formula	system	method	remark	result
polar orthorhombic (Pca21) ZrO2 with uncompensated vacancies on 1.56% of the O sites	(001) film at +2% biaxial strain, Zr32O63 cell, single domain, axis 1 the long one and 3 along the polarization as counted from fluorite	r²SCAN+rVV10	not checked against measurements	piezoelectric tensor element e33 -2.46 C/m²; piezoelectric tensor element e31 -2.82 C/m²; piezoelectric tensor element e32 -2.17 C/m²; piezoelectric tensor element e15 -0.51 C/m²; piezoelectric tensor element e24 0.57 C/m²
cymene adsorbed on Ru(0001)	cymene: p-cymene	detailed balance with unit sticking on rev-vdW-DF2	this method missed its lab check on binding energies	log₁₀ of the desorption rate coefficient in s⁻¹ at 200 °C -10.2; log₁₀ of the desorption rate coefficient in s⁻¹ at 300 °C -5.0; log₁₀ of the desorption rate coefficient in s⁻¹ at 400 °C -1.4
reaction Ru(Cp)* → Ru* + (Cp)* on Al-terminated RuAl(100)	-	optB88-vdW//rev-vdW-DF2	the same calculation in rev-vdW-DF2 missed its lab check; no saddle, and the path may rise further; the top lies below the separated reactants or products	activation energy along the proposed path, from the adsorbed reactant 1.29 eV
gas-phase reaction WH2Cl2⁻ → WH2Cl⁻ + Cl	-	ωB97M-V//ωB97X-D3(BJ)	not checked against measurements	ΔE of dissociation at 0 K 4.76 eV
low-density non-crystalline InGaZnO4 (mass density 5.53 g/cm³)	O atom (neighbours Ga at 1.86 Å (which has 4 O), Ga at 1.89 Å (3 O), Zn at 2.11 Å (3 O), Zn at 2.11 Å (4 O); 3.13 Å from the defect) at an O vacancy holding one H (charge -1; as H on metal; the missing O was bonded to 3 In and 1 Ga; nearest metals Ga at 1.9 Å, In at 2.6 Å, In at 2.7 Å, In at 3.1 Å and Ga at 3.2 Å)	r²SCAN ΔSCF	not checked against measurements; a learned potential made the glass; metals trap two of the electrons, and in HSE06 such forms are almost never as stable as charge +1; includes a lasting rearrangement of the glass; without the cell's charged background, about 0.2 eV higher per unit of positive charge	O 1s binding energy relative to the average for oxygen in the defect-free film 0.59 eV
near-interface Al_Ga in an a-Al2O3/a-InGa3Zn2O8 stack	0.3 Å into the amorphous InGa3Zn2O8 from interface 1, at a site bonded to 4 O, Fermi level at the VBM of amorphous InGa3Zn2O8, against fcc Al and α-Ga	HISS	one site in one model; a hybrid's energy for a metal is a doubtful reference; not checked against measurements	formation energy for a defect charge of 0 -2.87 eV
gas-phase ion-pair formation e⁻ + Si(NMe2)2 → Si(NMe2)⁺ + NMe2⁻ + e⁻	-	ωB97M-V//ωB97X-D3(BJ)	not checked against measurements	thermochemical threshold at 0 K 9.36 eV
amorphous SiO2 surface bearing 4.1 OH groups per nm²	reaction O-H* + Si(NCO)4 → O-Si(NCO)3* + HNCO, 1.45 nm² cell, gas at 10 Pa	transition-state theory on optB88-vdW//r²SCAN+rVV10	not checked against measurements; one patch of a glass that a learned potential made; the slab has a lower form	Arrhenius activation energy for desorption of the gaseous product at 250 °C 0.50 eV; lg(k_des/s⁻¹) for gaseous product desorption, T = 250 °C 12.0
AlN(10-10) surface with one terminal Al-F bond per top-layer Al and one terminal N-H bond per top-layer N	etch step *AlF + HCl(g) → *AlF-Cl + H (on 1 N) (HCl splitting its H-Cl bond), 0.93 nm² cell	HSE06-D3(BJ)//r²SCAN+rVV10	-	calculated initial thin-slab band gap including surface states 6.05 eV; position of the slab's highest filled level prior to reaction, with the vacuum level set to zero -9.18 eV; lowest unoccupied orbital energy of the initial slab on the absolute vacuum scale -3.14 eV; calculated energy gap Eg of the thin slab with its surface states at the transition state 6.02 eV; calculated thin-slab energy gap with the products still on the surface, taking surface states into account 6.03 eV
the gas-phase dissociative ionization e⁻ + ZnEt(NH2) → ZnEt⁺ + NH2 + 2 e⁻	-	ωB97M-V//ωB97X-D3(BJ)	not checked against measurements	thermochemical threshold at 0 K 10.57 eV
vacuum-separated HfO2 (001) slab containing 6 cation planes and constructed from the tetragonal structure (space group P42/nmc)	indexed on a 3.6 × 3.6 × 5.2 Å cell, with 2 × (O replaced by 2 F) on each face per 25 Å² cell	r²SCAN+rVV10	not checked against measurements; it may have no barrier to the lower form; only metastable; the k-mesh can miss a band edge	E_vac − E_VBM averaged over both surfaces 8.26 eV; electron affinity averaged over both surfaces 3.67 eV; calculated bandgap (counting any surface states) 4.59 eV
BHN(C(CH3)(NCH3))(CH3) adsorbate on the Ni(111) slab	-	r²SCAN+rVV10//rev-vdW-DF2	the same calculation in rev-vdW-DF2 missed its lab check	formation energy ΔEf with respect to gaseous BH3, NH3, CH4 and H2 1.61 eV
single gas-phase pair of neutral Cl and La atoms	lowest electronic state found, classical scattering by the repulsive part of the potential, by centre-of-mass energy	scalar-relativistic ωB97M-V	not checked against measurements	diffusion cross-section Q⁽¹⁾ at E = 100 eV 4.75 Å²; diffusion cross-section Q⁽¹⁾ at E = 300 eV 2.84 Å²; diffusion cross-section Q⁽¹⁾ at E = 1000 eV 1.39 Å²; diffusion cross-section Q⁽¹⁾ at E = 3000 eV 0.680 Å²
Ge(001)-(2×1) with all other surface sites capped by H	reaction Cl* + H* → HCl(g) (recombinative desorption) at the two atoms of one dimer (Ge-Cl and Si-H), 2.56 nm² cell	r²SCAN+rVV10	not checked against measurements	ΔE_rxn (separated products) 2.46 eV; reaction energy, final state = products on the surface before desorption 2.32 eV; energy cost of desorbing the gaseous product from the surface 0.14 eV
the aqueous cleavage of the Si-Si bond of SiH2(SiH3)-SiH3 (a cluster model of silicon) by water (helped by H3PO4)	3 further explicit waters, etchant at 1 mol/L, direct path with no adduct	ωB97M-V/SMD//B3LYP-D4	this method missed its lab check	G(reactant complex) − G(separated reactants) at 25 °C 25.7 kJ/mol; Gibbs energy at 25 °C of the activated complex (forming Si···O, breaking Si···Si, transfer of 3 H) minus that of the isolated reactants 143.0 kJ/mol; ΔGPC relative to isolated reactants (T = 25 °C) -32.5 kJ/mol
P21/c Hf0.5Zr0.5O2 with 6.25% of the cations replaced by Ti	clamped to the polar phase's (111) plane at -1% biaxial strain, in its own lowest orientation, one quasi-random Hf15Zr15Ti2O64 cell	r²SCAN+rVV10	the monoclinic phase is strongly distorted	volume per cation 34.60 Å^3; half the trace of the in-plane stress tensor (tensile positive) -0.3 GPa
gaseous WF2(OH)⁻	triplet, anion of: difluoro(hydroxo)tungsten	ωB97X-D3(BJ)	-	energy of zero-point vibrations 0.445 eV; ω_min (harmonic) 123 cm⁻¹; max. harmonic vib. freq. 3682 cm⁻¹
OH-terminated 4H-SiC(0001) (one OH per surface Si atom)	band of the rock of CH3 bonded to Si (mixed with the antisymmetric Si-C stretch of CH3 bonded to Si; the 2nd highest in wavenumber of 3 such; 2 modes per cell) at the reacting site after the step O-H* + SiMe3(NMe2) → O-SiMe3* + HNMe2, 1.0 nm² cell	PBEsol	not checked against measurements; an idealized termination; the product may have lower forms; rough, from few k-points	IIR per cell (in-plane, x + y) 84 km/mol
rutile TiO2 with 1 Al for Ti and 1 F for O in 8 formula units	lowest arrangement found, (110) film at -2% biaxial strain, space group Cm, the ideal rutile cell's axes a ≤ b, single domain at 0 K and fixed strain	r²SCAN+rVV10 with PBEsol's Born charges and ε∞	this method missed its lab check; the cell is polar, so this may be a frozen ferroelectric's response; undoped rutile TiO2 comes out much too soft	average static dielectric constant 57.2; out-of-plane static κ 86.4; static εr (E ∥ a) 60.6; static εr along b 60.6; static k value in the c direction 50.3
clean (111) surface of copper	tetrakis(dimethylamido)hafnium adsorbed on a full inhibitor layer of hexafluoroacetylacetone (enol) (bound by Hhfac → C5HO2F6* + ½ H2; 2.7 per nm²), less one molecule per cell,, 1.48 nm² cell	optB88-vdW//r²SCAN+rVV10	not checked against measurements; the inhibitors move aside, over an unknown barrier	molecular adsorption energy (negative if bound) -1.31 eV
gaseous HfH(NMe2)3	name: tris(dimethylamido)hydridohafnium	ωB97M-V without VV10//ωB97X-D3(BJ)	not checked against measurements	average static electronic dipole polarizability 22.4 Å^3
β-Si3N4(0001) with 6.0 OH and 6.0 NH per nm²	surface N atom (bonded to 2 H and 2 Si; donating 2 H bonds to O; 1.3 Å below the adsorbate-free surface's top heavy atom) beside intact adsorbed HfCl4, coverage 0.67 per nm²	r²SCAN ΔSCF on r²SCAN+rVV10 geometries	its lab check passed, but had no case like this; the surface is metastable, as it has a lower form; a bond of the surface opens	BE(N 1s) relative to E_vac of the surface prior to adsorption (single-line experimental calibration) 405.85 eV; XPS chemical shift of N 1s from the substrate component 3.03 eV; initial-state N 1s chemical shift referenced to the substrate signal 2.39 eV; final-state term of ΔEB(N 1s) relative to the substrate peak 0.64 eV
gaseous GeCl2(OMe)	name: dichloro(methoxo)germanium	binary-encounter-Bethe (BEB) theory on Hartree-Fock orbitals with an ωB97M-V threshold	not checked against measurements	kiz (Maxwellian, Te = 2 eV) 2.2e-16 m³/s; kiz (Maxwellian, Te = 3 eV) 2e-15 m³/s; kiz (Maxwellian, Te = 5 eV) 1.5e-14 m³/s; kiz (Maxwellian, Te = 10 eV) 8.4e-14 m³/s
adsorbed Ir6 cluster on otherwise adsorbate-free wurtzite ZnO(10-10)	lowest heaped or upright form	r²SCAN+rVV10	-	r_min(Ir-Ir) within the cluster 2.34 Å; d_min to surface O 2.14 Å; total Bader charge of the cluster 0.53 e; net Hirshfeld spin moment of the cluster 4.8 Bohr magnetons; binding energy of the cluster to the surface, relative to the free cluster in the same frozen geometry (positive if bound) 7.03 eV